Relaxed structures from a DFT study of the etch step (*N)SiCl3 + HCl(g) → *NH + SiCl4(g) (HCl breaking the last Si-N back bond; once the site has reacted with 2 HCl) on β-Si3N4(0001) with 6.0 Cl and 6.0 NH per nm²

They can include metastable forms, forms that only their symmetry keeps from distorting, and reference structures, such as a clean host or a free molecule. Many lattices were held, and may come from another functional. Learned potentials proposed many of the starting structures, and made any amorphous part.

A slab (12 Cl, 30 H, 60 N and 45 Si atoms), relaxed in r2SCAN+rVV10 with the first 60 atoms held:
147
Lattice="13.1581 0 0 -6.5791 11.3953 0 0 0 25" pbc="T T F"
H 10.907 0.976 6
H 6.859 1.361 6
H 1.971 1.461 6
H 4.328 4.775 6
H 0.28 5.159 6
H 8.55 5.26 6
H -2.251 8.573 6
H 6.859 8.958 6
H 1.971 9.058 6
H 4.546 1.866 6.36
H -0.657 2.727 6.36
H 9.269 3.005 6.359
H -2.033 5.664 6.36
H 5.922 6.525 6.36
H 2.689 6.803 6.359
H 4.546 9.463 6.36
H -0.657 10.323 6.36
H -3.89 10.602 6.359
N 8.772 0 7.197
Si 10.487 0.212 7.197
Si 7.731 1.379 7.197
Si 1.52 2.207 7.197
N -0.203 2.392 7.197
N 4.609 2.426 7.197
N 8.752 2.779 7.197
N 2.193 3.798 7.197
Si 3.908 4.011 7.197
Si 1.152 5.177 7.197
Si 8.099 6.006 7.197
N -1.97 6.225 7.197
N 6.376 6.191 7.197
N 2.173 6.577 7.197
N -4.386 7.597 7.197
Si -2.672 7.809 7.197
Si 7.731 8.975 7.197
Si 1.52 9.804 7.197
N -0.203 9.989 7.197
N 4.609 10.023 7.197
N -4.406 10.375 7.197
N 4.386 0 8.649
N 10.985 1.02 8.649
N 1.97 1.372 8.649
N 6.783 1.406 8.649
Si 5.059 1.591 8.649
Si -1.152 2.42 8.649
Si 9.251 3.586 8.649
N -2.193 3.799 8.649
N 4.406 4.818 8.649
N 0.203 5.205 8.649
N 8.549 5.171 8.649
Si -1.52 5.389 8.649
Si 5.427 6.218 8.649
Si 2.672 7.384 8.649
N 4.386 7.597 8.649
N -2.173 8.617 8.649
N 1.97 8.969 8.649
N 6.782 9.003 8.649
Si 5.059 9.188 8.649
Si -1.152 10.017 8.649
Si -3.908 11.183 8.649
N 8.771 0.005 10.103
Si 10.489 0.207 10.094
Si 7.736 1.391 10.096
Si 1.502 2.213 10.095
N -0.219 2.407 10.087
N 4.631 2.426 10.085
N 8.757 2.795 10.1
Si 3.917 4.002 10.121
Si 1.158 5.186 10.121
Si 8.086 6.003 10.096
N -1.928 6.222 10.103
N 6.356 6.172 10.095
N 2.177 6.589 10.094
N 8.772 7.589 10.107
Si -2.665 7.798 10.099
Si 7.741 8.98 10.098
Si 1.515 9.81 10.094
N -0.21 9.983 10.093
N 4.616 10.017 10.092
N -4.389 10.37 10.096
N 2.198 3.802 10.183
N 10.978 1.024 11.542
N 2.004 1.34 11.453
N 6.778 1.403 11.544
Si 5.059 1.569 11.53
N 8.555 5.187 11.549
Si 2.676 7.404 11.543
N -2.185 8.623 11.547
N 1.979 8.979 11.543
Si -1.156 2.422 11.551
Si 9.255 3.606 11.557
N -2.185 3.809 11.642
N 4.386 4.809 11.607
N 0.249 5.184 11.613
Si -1.487 5.386 11.566
Si 5.415 6.22 11.555
N 4.39 7.606 11.629
N 6.798 9.026 11.555
Si 5.079 9.195 11.55
Si -1.147 10 11.554
Si -3.899 11.182 11.553
N -2.181 11.373 11.644
H 2.19 1.947 12.247
N 4.455 2.418 12.864
N -0.163 2.488 12.928
N 8.73 2.725 12.915
N -2.068 6.271 12.893
N 6.467 6.298 12.877
N 2.203 6.509 12.905
N -0.138 9.974 12.921
N 4.57 10.079 12.912
N 8.761 0 13.04
Si 10.451 0.22 12.977
Si 7.732 1.362 12.982
Si 8.133 6.068 12.971
Si -2.69 7.834 12.991
Si 7.734 9.001 13.009
Si 1.539 9.816 12.988
N -4.461 10.4 12.973
Si 3.978 4.013 13.097
Si 1.176 5.178 13.096
N -4.381 7.649 13.068
H 0.371 1.658 13.154
H 4.362 1.833 13.688
N 2.313 3.974 13.738
H -2.16 5.718 13.736
H 2.753 6.722 13.731
H 6.042 6.68 13.713
H -0.671 2.764 13.759
H 9.171 2.995 13.787
H 4.563 9.553 13.777
H -0.594 10.26 13.78
H -3.931 10.602 13.816
Cl 4.988 4.743 14.742
Cl 10.921 1.061 14.797
Cl 6.704 1.373 14.76
Cl 8.627 5.176 14.772
Cl -0.015 5.481 14.753
Cl -2.174 8.702 14.792
Cl 2.062 8.934 14.778
Cl 6.696 8.959 14.794
Si 2.175 3.441 15.391
Cl 3.499 1.918 15.81
Cl 0.444 2.498 15.971
Cl 2.48 4.861 16.819
H 1.359 0.333 17.084
Cl -4.768 10.633 17.576

A slab (12 Cl, 30 H, 60 N and 45 Si atoms), relaxed in r2SCAN+rVV10 with the first 60 atoms held:
147
Lattice="13.1581 0 0 -6.5791 11.3953 0 0 0 25" pbc="T T F"
H 10.907 0.976 6
H 6.859 1.361 6
H 1.971 1.461 6
H 4.328 4.775 6
H 0.28 5.159 6
H 8.55 5.26 6
H -2.251 8.573 6
H 6.859 8.958 6
H 1.971 9.058 6
H 4.546 1.866 6.36
H -0.657 2.727 6.36
H 9.269 3.005 6.359
H -2.033 5.664 6.36
H 5.922 6.525 6.36
H 2.689 6.803 6.359
H 4.546 9.463 6.36
H -0.657 10.323 6.36
H -3.89 10.602 6.359
N 8.772 0 7.197
Si 10.487 0.212 7.197
Si 7.731 1.379 7.197
Si 1.52 2.207 7.197
N -0.203 2.392 7.197
N 4.609 2.426 7.197
N 8.752 2.779 7.197
N 2.193 3.798 7.197
Si 3.908 4.011 7.197
Si 1.152 5.177 7.197
Si 8.099 6.006 7.197
N -1.97 6.225 7.197
N 6.376 6.191 7.197
N 2.173 6.577 7.197
N -4.386 7.597 7.197
Si -2.672 7.809 7.197
Si 7.731 8.975 7.197
Si 1.52 9.804 7.197
N -0.203 9.989 7.197
N 4.609 10.023 7.197
N -4.406 10.375 7.197
N 4.386 0 8.649
N 10.985 1.02 8.649
N 1.97 1.372 8.649
N 6.783 1.406 8.649
Si 5.059 1.591 8.649
Si -1.152 2.42 8.649
Si 9.251 3.586 8.649
N -2.193 3.799 8.649
N 4.406 4.818 8.649
N 0.203 5.205 8.649
N 8.549 5.171 8.649
Si -1.52 5.389 8.649
Si 5.427 6.218 8.649
Si 2.672 7.384 8.649
N 4.386 7.597 8.649
N -2.173 8.617 8.649
N 1.97 8.969 8.649
N 6.782 9.003 8.649
Si 5.059 9.188 8.649
Si -1.152 10.017 8.649
Si -3.908 11.183 8.649
N 8.774 0.003 10.101
Si 10.491 0.204 10.095
Si 7.738 1.387 10.097
Si 1.503 2.216 10.089
N -0.222 2.4 10.094
N 4.634 2.421 10.1
N 8.756 2.795 10.102
N 2.197 3.802 10.131
Si 3.914 4 10.109
Si 1.159 5.182 10.105
Si 8.091 6.005 10.097
N -1.954 6.218 10.1
N 6.364 6.184 10.097
N 2.177 6.589 10.095
N 8.772 7.592 10.108
Si -2.669 7.8 10.097
Si 7.74 8.979 10.097
Si 1.517 9.809 10.094
N -0.209 9.98 10.095
N 4.62 10.014 10.097
N -4.389 10.368 10.094
N 2.022 1.343 11.441
N 10.974 1.021 11.545
N 1.993 8.985 11.543
Si -3.891 11.183 11.547
N 6.79 1.388 11.552
Si 5.071 1.57 11.553
Si -1.155 2.416 11.562
Si 9.256 3.601 11.561
N 4.401 4.812 11.575
N 0.217 5.186 11.564
N 8.567 5.188 11.553
Si -1.499 5.388 11.56
Si 5.422 6.211 11.558
Si 2.671 7.398 11.551
N 4.39 7.596 11.643
N -2.186 8.62 11.55
N 6.797 9.01 11.559
Si 5.076 9.184 11.555
Si -1.144 9.996 11.557
N -2.185 3.804 11.655
N -2.174 11.373 11.657
H 2.205 1.978 12.213
N 4.559 2.435 12.928
N 8.728 2.726 12.925
N 6.452 6.228 12.91
N -2.003 6.279 12.924
N 2.139 6.535 12.914
N -0.129 9.967 12.924
N 4.583 10.075 12.919
Si 10.465 0.216 12.985
Si 7.742 1.356 12.988
N -0.17 2.409 12.95
Si 3.947 4.005 13.035
Si 1.163 5.154 13.013
Si 8.127 6.045 12.985
Si -2.683 7.818 12.991
Si 7.746 8.984 13.002
Si 1.55 9.813 12.989
N -4.447 10.382 12.96
H 0.317 1.539 13.135
N -4.377 7.625 13.066
N 2.195 11.393 13.055
N 2.265 3.881 13.231
H 4.615 1.91 13.792
H -0.646 2.702 13.793
H 9.18 2.993 13.791
H 1.94 3.119 13.812
H -2.005 5.747 13.786
H 6.002 6.518 13.77
H 2.667 6.738 13.756
H 4.574 9.546 13.783
H -0.584 10.247 13.784
H -3.855 10.523 13.772
Cl 10.96 1.046 14.815
Cl 6.733 1.346 14.798
Cl 4.62 4.825 14.822
Cl 0.102 5.159 14.801
Cl 8.633 5.166 14.789
Cl -2.186 8.711 14.795
Cl 2.071 8.945 14.79
Cl 6.727 8.963 14.805
Cl 1.882 1.196 15.582
Si 1.537 1.992 17.431
Cl -0.436 2.343 17.638
Cl 2.567 3.711 17.613
Cl 2.156 0.653 18.806

A slab (12 Cl, 30 H, 60 N and 45 Si atoms), relaxed in r2SCAN+rVV10 with the first 60 atoms held:
147
Lattice="13.1581 0 0 -6.5791 11.3953 0 0 0 25" pbc="T T F"
H 10.907 0.976 6
H 6.859 1.361 6
H 1.971 1.461 6
H 4.328 4.775 6
H 0.28 5.159 6
H 8.55 5.26 6
H -2.251 8.573 6
H 6.859 8.958 6
H 1.971 9.058 6
H 4.546 1.866 6.36
H -0.657 2.727 6.36
H 9.269 3.005 6.359
H -2.033 5.664 6.36
H 5.922 6.525 6.36
H 2.689 6.803 6.359
H 4.546 9.463 6.36
H -0.657 10.323 6.36
H -3.89 10.602 6.359
N 8.772 0 7.197
Si 10.487 0.212 7.197
Si 7.731 1.379 7.197
Si 1.52 2.207 7.197
N -0.203 2.392 7.197
N 4.609 2.426 7.197
N 8.752 2.779 7.197
N 2.193 3.798 7.197
Si 3.908 4.011 7.197
Si 1.152 5.177 7.197
Si 8.099 6.006 7.197
N -1.97 6.225 7.197
N 6.376 6.191 7.197
N 2.173 6.577 7.197
N -4.386 7.597 7.197
Si -2.672 7.809 7.197
Si 7.731 8.975 7.197
Si 1.52 9.804 7.197
N -0.203 9.989 7.197
N 4.609 10.023 7.197
N -4.406 10.375 7.197
N 4.386 0 8.649
N 10.985 1.02 8.649
N 1.97 1.372 8.649
N 6.783 1.406 8.649
Si 5.059 1.591 8.649
Si -1.152 2.42 8.649
Si 9.251 3.586 8.649
N -2.193 3.799 8.649
N 4.406 4.818 8.649
N 0.203 5.205 8.649
N 8.549 5.171 8.649
Si -1.52 5.389 8.649
Si 5.427 6.218 8.649
Si 2.672 7.384 8.649
N 4.386 7.597 8.649
N -2.173 8.617 8.649
N 1.97 8.969 8.649
N 6.782 9.003 8.649
Si 5.059 9.188 8.649
Si -1.152 10.017 8.649
Si -3.908 11.183 8.649
N 8.771 0.004 10.101
Si 10.489 0.206 10.093
Si 7.736 1.39 10.095
Si 1.501 2.213 10.095
N -0.22 2.406 10.087
N 4.631 2.427 10.084
N 8.756 2.795 10.1
Si 3.917 4.002 10.121
Si 1.158 5.186 10.123
Si 8.085 6.003 10.097
N -1.927 6.221 10.104
N 6.355 6.172 10.098
N 2.178 6.588 10.094
N 8.772 7.588 10.108
Si -2.665 7.797 10.099
Si 7.741 8.98 10.098
Si 1.515 9.809 10.094
N -0.209 9.982 10.092
N 4.617 10.017 10.093
N -4.387 10.369 10.094
N 2.198 3.802 10.183
N 10.975 1.023 11.542
N 2.003 1.339 11.452
N 6.779 1.403 11.543
Si 5.061 1.571 11.528
Si -1.16 2.42 11.549
Si 2.679 7.404 11.542
N -2.183 8.622 11.547
N 1.978 8.977 11.543
Si -3.894 11.184 11.548
Si 9.252 3.606 11.559
N -2.187 3.809 11.641
N 4.385 4.809 11.61
N 0.25 5.183 11.617
N 8.552 5.187 11.552
Si -1.487 5.384 11.568
Si 5.415 6.22 11.558
N 4.392 7.608 11.628
N 6.8 9.03 11.557
Si 5.08 9.197 11.554
Si -1.147 10 11.552
N -2.178 11.376 11.638
H 2.179 1.941 12.25
N 4.46 2.419 12.863
N -0.167 2.483 12.925
N 8.727 2.725 12.916
N -2.063 6.27 12.897
N 6.462 6.296 12.886
N 2.214 6.503 12.904
N -0.14 9.973 12.921
N 4.572 10.079 12.916
Si 10.448 0.219 12.978
Si 7.731 1.36 12.98
Si 8.13 6.069 12.975
Si -2.689 7.832 12.99
Si 7.744 9.008 13.008
Si 1.537 9.813 12.988
N -4.445 10.4 12.966
N 2.179 11.393 13.034
H 0.359 1.646 13.149
Si 3.974 4.01 13.098
Si 1.177 5.18 13.099
N -4.38 7.648 13.067
H 4.367 1.832 13.685
N 2.306 3.964 13.739
H -2.149 5.719 13.742
H 2.757 6.729 13.731
H 6.036 6.674 13.724
H -0.674 2.76 13.756
H 9.165 2.996 13.788
H 4.56 9.551 13.782
H -0.595 10.259 13.78
H -3.918 10.61 13.808
Cl 10.901 1.065 14.797
Cl 6.702 1.37 14.759
Cl 4.973 4.732 14.757
Cl 8.626 5.177 14.775
Cl 0.004 5.5 14.766
Cl -2.169 8.695 14.795
Cl 2.062 8.934 14.775
Cl 6.725 8.991 14.798
Si 2.137 3.367 15.366
Cl 3.453 1.829 15.762
Cl 0.406 2.461 15.938
Cl 2.45 4.734 16.868
H 3.98 6.554 16.906
Cl 4.583 7.647 17.216

A slab (12 Cl, 30 H, 60 N and 45 Si atoms), relaxed in r2SCAN+rVV10 with the first 60 atoms held:
147
Lattice="13.1581 0 0 -6.5791 11.3953 0 0 0 25" pbc="T T F"
H 10.907 0.976 6
H 6.859 1.361 6
H 1.971 1.461 6
H 4.328 4.775 6
H 0.28 5.159 6
H 8.55 5.26 6
H -2.251 8.573 6
H 6.859 8.958 6
H 1.971 9.058 6
H 4.546 1.866 6.36
H -0.657 2.727 6.36
H 9.269 3.005 6.359
H -2.033 5.664 6.36
H 5.922 6.525 6.36
H 2.689 6.803 6.359
H 4.546 9.463 6.36
H -0.657 10.323 6.36
H -3.89 10.602 6.359
N 8.772 0 7.197
Si 10.487 0.212 7.197
Si 7.731 1.379 7.197
Si 1.52 2.207 7.197
N -0.203 2.392 7.197
N 4.609 2.426 7.197
N 8.752 2.779 7.197
N 2.193 3.798 7.197
Si 3.908 4.011 7.197
Si 1.152 5.177 7.197
Si 8.099 6.006 7.197
N -1.97 6.225 7.197
N 6.376 6.191 7.197
N 2.173 6.577 7.197
N -4.386 7.597 7.197
Si -2.672 7.809 7.197
Si 7.731 8.975 7.197
Si 1.52 9.804 7.197
N -0.203 9.989 7.197
N 4.609 10.023 7.197
N -4.406 10.375 7.197
N 4.386 0 8.649
N 10.985 1.02 8.649
N 1.97 1.372 8.649
N 6.783 1.406 8.649
Si 5.059 1.591 8.649
Si -1.152 2.42 8.649
Si 9.251 3.586 8.649
N -2.193 3.799 8.649
N 4.406 4.818 8.649
N 0.203 5.205 8.649
N 8.549 5.171 8.649
Si -1.52 5.389 8.649
Si 5.427 6.218 8.649
Si 2.672 7.384 8.649
N 4.386 7.597 8.649
N -2.173 8.617 8.649
N 1.97 8.969 8.649
N 6.782 9.003 8.649
Si 5.059 9.188 8.649
Si -1.152 10.017 8.649
Si -3.908 11.183 8.649
N 8.771 0.005 10.103
Si 10.489 0.207 10.094
Si 7.735 1.391 10.096
Si 1.501 2.212 10.096
N -0.22 2.407 10.087
N 4.63 2.425 10.085
N 8.757 2.795 10.1
Si 3.917 4.001 10.121
Si 1.158 5.185 10.122
Si 8.086 6.003 10.097
N -1.928 6.222 10.103
N 6.356 6.172 10.095
N 2.178 6.588 10.094
N 8.773 7.588 10.108
Si -2.665 7.797 10.099
Si 7.741 8.98 10.098
Si 1.514 9.811 10.094
N -0.21 9.984 10.093
N 4.616 10.017 10.092
N -4.387 10.368 10.095
N 2.198 3.801 10.184
N 10.979 1.024 11.543
N 1.998 1.336 11.454
N 6.777 1.405 11.544
Si 5.058 1.568 11.53
Si 2.677 7.405 11.542
N -2.184 8.622 11.548
N 1.978 8.979 11.543
Si -1.156 2.422 11.551
Si 9.255 3.606 11.558
N -2.185 3.809 11.642
N 4.388 4.808 11.607
N 0.25 5.184 11.615
N 8.554 5.186 11.551
Si -1.487 5.386 11.567
Si 5.415 6.22 11.555
N 4.391 7.607 11.628
N 6.798 9.03 11.555
Si 5.078 9.196 11.551
Si -1.147 10 11.554
Si -3.899 11.181 11.553
N -2.181 11.373 11.644
H 2.165 1.939 12.254
N 4.45 2.416 12.863
N -0.165 2.489 12.93
N 8.73 2.724 12.916
N -2.067 6.27 12.895
N 6.467 6.3 12.878
N 2.207 6.508 12.904
N -0.138 9.974 12.922
N 4.568 10.079 12.912
N 8.759 0 13.04
Si 10.45 0.221 12.978
Si 7.73 1.362 12.982
Si 8.133 6.068 12.972
Si -2.689 7.833 12.992
Si 7.736 9.002 13.009
Si 1.539 9.815 12.988
N -4.456 10.398 12.975
Si 3.98 4.013 13.098
Si 1.178 5.18 13.097
N -4.38 7.648 13.069
H 0.349 1.65 13.173
H 4.334 1.827 13.681
N 2.314 3.976 13.741
H -2.162 5.716 13.737
H 2.763 6.72 13.728
H 6.041 6.686 13.712
H -0.673 2.787 13.753
H 9.17 2.994 13.787
H 4.552 9.549 13.775
H -0.592 10.266 13.78
H -3.914 10.588 13.812
Cl 4.989 4.74 14.743
Cl 10.92 1.062 14.797
Cl 6.7 1.373 14.758
Cl 8.625 5.175 14.773
Cl -0.012 5.482 14.755
Cl -2.172 8.701 14.793
Cl 2.064 8.933 14.777
Cl 6.695 8.96 14.792
Si 2.173 3.437 15.391
Cl 3.496 1.908 15.807
Cl 0.443 2.494 15.969
Cl 2.483 4.851 16.822
H 1.395 0.363 17.138
Cl -4.813 10.634 17.634

A slab (8 Cl, 30 H, 60 N and 44 Si atoms), relaxed in r2SCAN+rVV10 with the first 60 atoms held:
142
Lattice="13.1581 0 0 -6.5791 11.3953 0 0 0 25" pbc="T T F"
H 10.907 0.976 6
H 6.859 1.361 6
H 1.971 1.461 6
H 4.328 4.775 6
H 0.28 5.159 6
H 8.55 5.26 6
H -2.251 8.573 6
H 6.859 8.958 6
H 1.971 9.058 6
H 4.546 1.866 6.36
H -0.657 2.727 6.36
H 9.269 3.005 6.359
H -2.033 5.664 6.36
H 5.922 6.525 6.36
H 2.689 6.803 6.359
H 4.546 9.463 6.36
H -0.657 10.323 6.36
H -3.89 10.602 6.359
N 8.772 0 7.197
Si 10.487 0.212 7.197
Si 7.731 1.379 7.197
Si 1.52 2.207 7.197
N -0.203 2.392 7.197
N 4.609 2.426 7.197
N 8.752 2.779 7.197
N 2.193 3.798 7.197
Si 3.908 4.011 7.197
Si 1.152 5.177 7.197
Si 8.099 6.006 7.197
N -1.97 6.225 7.197
N 6.376 6.191 7.197
N 2.173 6.577 7.197
N -4.386 7.597 7.197
Si -2.672 7.809 7.197
Si 7.731 8.975 7.197
Si 1.52 9.804 7.197
N -0.203 9.989 7.197
N 4.609 10.023 7.197
N -4.406 10.375 7.197
N 4.386 0 8.649
N 10.985 1.02 8.649
N 1.97 1.372 8.649
N 6.783 1.406 8.649
Si 5.059 1.591 8.649
Si -1.152 2.42 8.649
Si 9.251 3.586 8.649
N -2.193 3.799 8.649
N 4.406 4.818 8.649
N 0.203 5.205 8.649
N 8.549 5.171 8.649
Si -1.52 5.389 8.649
Si 5.427 6.218 8.649
Si 2.672 7.384 8.649
N 4.386 7.597 8.649
N -2.173 8.617 8.649
N 1.97 8.969 8.649
N 6.782 9.003 8.649
Si 5.059 9.188 8.649
Si -1.152 10.017 8.649
Si -3.908 11.183 8.649
N 8.774 0.003 10.101
Si 10.491 0.204 10.095
Si 7.738 1.387 10.097
Si 1.504 2.217 10.087
N -0.221 2.399 10.093
N 4.634 2.421 10.101
N 8.757 2.794 10.102
N 2.198 3.802 10.13
Si 3.914 4 10.109
Si 1.159 5.182 10.104
Si 8.092 6.004 10.098
N -1.954 6.218 10.1
N 6.364 6.184 10.098
N 2.177 6.589 10.095
N 8.772 7.591 10.107
Si -2.669 7.801 10.097
Si 7.74 8.978 10.097
Si 1.518 9.809 10.094
N -0.209 9.98 10.095
N 4.62 10.014 10.097
N -4.389 10.368 10.095
N 2.026 1.344 11.439
N 10.975 1.021 11.545
N 1.995 8.984 11.543
Si -3.891 11.184 11.548
N 6.79 1.386 11.552
Si 5.072 1.57 11.554
Si -1.153 2.415 11.562
Si 9.258 3.601 11.561
N 4.399 4.813 11.576
N 0.217 5.186 11.563
N 8.569 5.187 11.553
Si -1.499 5.387 11.559
Si 5.422 6.211 11.558
Si 2.673 7.398 11.551
N 4.391 7.597 11.644
N -2.187 8.621 11.55
N 6.797 9.01 11.558
Si 5.077 9.186 11.555
Si -1.143 9.996 11.557
N -2.183 3.803 11.657
N -2.173 11.373 11.659
H 2.211 1.982 12.207
N 4.563 2.438 12.929
N 8.728 2.726 12.924
N 6.452 6.223 12.911
N -2.006 6.278 12.921
N 2.144 6.532 12.914
N -0.127 9.966 12.923
N 4.587 10.077 12.92
Si 10.467 0.218 12.986
Si 7.745 1.354 12.986
N -0.165 2.396 12.951
Si 3.946 4.006 13.037
Si 1.162 5.156 13.012
Si 8.128 6.046 12.985
Si -2.683 7.819 12.991
Si 7.744 8.986 13.003
Si 1.552 9.812 12.989
N -4.457 10.39 12.964
H 0.307 1.516 13.129
N -4.377 7.627 13.064
N 2.197 11.392 13.055
N 2.262 3.878 13.227
H 4.666 1.928 13.798
H -0.648 2.685 13.792
H 9.177 2.996 13.791
H 1.924 3.11 13.79
H -2.007 5.747 13.784
H 6.002 6.51 13.772
H 2.669 6.738 13.757
H 4.573 9.546 13.783
H -0.583 10.24 13.785
H -3.884 10.55 13.787
Cl 10.954 1.054 14.817
Cl 6.742 1.345 14.8
Cl 4.604 4.825 14.829
Cl 0.1 5.165 14.793
Cl 8.634 5.168 14.787
Cl -2.182 8.707 14.793
Cl 2.073 8.943 14.789
Cl 6.723 8.95 14.803
